Calculated properties

MgVAs₂ (P6₃/mmc, hexagonal), gallium on the magnesium site (Ga_Mg), 1 in 8
functional: GGA-PBE
density of states within about 0.4 eV of the Fermi level: 0.453 states/eV per atom
spin polarisation near the Fermi level: -9.95 %
net spin moment of the cell: 5.979 μB
largest spin moment on one atom: 0.772 μB

Sc3MgC (Pm-3m)
functional: vdW-DF-cx
density of states within about 0.4 eV of the Fermi level: 0.989 states/eV per atom
shear modulus (Hill average): 49.69 GPa
Young's modulus (Hill average): 125.2 GPa
elastic constant C11: 132.0 GPa
elastic constant C12: 64.64 GPa
elastic constant C44: 64.48 GPa

BaPtP (P2₁3, cubic), neutral platinum-site vacancy (V_Pt), 24-atom cell
functional: GGA-PBE
density of states within about 0.4 eV of the Fermi level: 0.393 states/eV per atom

Ta₂N (P3̄m1, trigonal), selenium on the nitrogen site (Se_N), 1 in 9
functional: GGA-PBE
density of states within about 0.4 eV of the Fermi level: 0.447 states/eV per atom

Ta₃CN₂ (Cm, monoclinic), oxygen on the nitrogen site (O_N) (site 1 of 2), 1 in 12
functional: GGA-PBEsol
density of states within about 0.4 eV of the Fermi level: 0.368 states/eV per atom

HfTaNb₂C₄ (P4mm, tetragonal), neutral hafnium-on-tantalum antisite (Hf_Ta), 32-atom cell
functional: r2SCAN meta-GGA
density of states within about 0.4 eV of the Fermi level: 0.281 states/eV per atom

Mg₂Ag (I4/mmm, tetragonal), tin on the magnesium site (Sn_Mg), 1 in 18
functional: GGA-PBE
remark: doubtful
density of states within about 0.4 eV of the Fermi level: 0.281 states/eV per atom

W₂Pt₃Au₃ (P4mm, tetragonal)
functional: DFT-LDA
density of states within about 0.4 eV of the Fermi level: 1.415 states/eV per atom

NbSe₂, arsenic on the selenium site (As_Se) in a sheet, 5.56% As
functional: optB88-vdW
remark: doubtful: the cells may differ in a second way, such as a distortion that only some of them made, so their differences needn't come from the stated change
density of states within about 0.4 eV of the Fermi level: 0.657 states/eV per atom

Ge₃Si₂C (P3m1, trigonal)
functional: GFN1-xTB (tight binding)
density of states within about 0.4 eV of the Fermi level: 0.145 states/eV per atom

Zr₆CN₅ (P3̄m1, trigonal), neutral carbon self-interstitial (Cᵢ), 36-atom cell
functional: r2SCAN meta-GGA
density of states within about 0.4 eV of the Fermi level: 0.275 states/eV per atom

NbZrZn₂ (Cmm2, orthorhombic)
functional: GGA-PBE
density of states within about 0.4 eV of the Fermi level: 0.711 states/eV per atom